According to r²SCAN, B2CCo2La (space group #139) has an absolute value of the nuclear quadrupole coupling constant of cobalt of 49.3 MHz, a highest zero-field quadrupole resonance frequency of the Co nuclei of 10.6 MHz, a zz component of the B electric-field-gradient tensor in its principal axis system of -1.10 ×10²¹ V/m², an electric field gradient asymmetry η at the boron nucleus of 0.00, an absolute value of the nuclear quadrupole coupling constant of boron of 1.08 MHz and a highest zero-field quadrupole resonance frequency of the B nuclei of 0.538 MHz. According to r²SCAN, CaH8Mg2Mn (space group #164) has an absolute value of the nuclear quadrupole coupling constant of magnesium of 3.28 MHz, a highest zero-field quadrupole resonance frequency of the Mg nuclei of 0.983 MHz, a zz component of the Mn electric-field-gradient tensor in its principal axis system of 9.75 ×10²¹ V/m², an electric field gradient asymmetry η at the manganese nucleus of 0.00, an absolute value of the nuclear quadrupole coupling constant of manganese of 77.8 MHz and a highest zero-field quadrupole resonance frequency of the Mn nuclei of 23.3 MHz. At the r²SCAN level, CrMgN4Sr2 (space group #59) shows an absolute value of the nuclear quadrupole coupling constant of magnesium of 5.66 MHz, a highest zero-field quadrupole resonance frequency of the Mg nuclei of 1.69 MHz, a zz component of the Cr electric-field-gradient tensor in its principal axis system of -3.74 ×10²¹ V/m², an electric field gradient asymmetry η at the chromium nucleus of 0.03, an absolute value of the nuclear quadrupole coupling constant of chromium of 13.6 MHz and a highest zero-field quadrupole resonance frequency of the Cr nuclei of 6.78 MHz. At the r²SCAN level, Ni5GeSb (space group P4/mmm) shows an absolute value of the nuclear quadrupole coupling constant of antimony of 21.4 MHz and a highest zero-field quadrupole resonance frequency of the Sb nuclei of 6.42 MHz. At the r²SCAN level, GaPd2Ta (space group #123) shows an absolute value of the nuclear quadrupole coupling constant of gallium of 6.20 MHz and a highest zero-field quadrupole resonance frequency of the Ga nuclei of 3.10 MHz. According to r2SCAN+U, Ac2MnCrO6 (space group Cmmm) has an absolute value of the nuclear quadrupole coupling constant of chromium of 8.17 MHz, a highest zero-field quadrupole resonance frequency of the Cr nuclei of 4.45 MHz, a zz component of the Ac electric-field-gradient tensor in its principal axis system of 2.38 ×10²¹ V/m² and an electric field gradient asymmetry η at the actinium nucleus of 0.31. According to r2SCAN+rVV10, CuC10N2H6Br6 (space group #2) has an absolute value of the nuclear quadrupole coupling constant of nitrogen of 2.53 MHz and a highest zero-field quadrupole resonance frequency of the N nuclei of 2.04 MHz. At the r2SCAN+rVV10 level, C12H8Cl2MnN4 (space group #14) shows an absolute value of the nuclear quadrupole coupling constant of chlorine of 10.1 MHz and a highest zero-field quadrupole resonance frequency of the Cl nuclei of 5.15 MHz.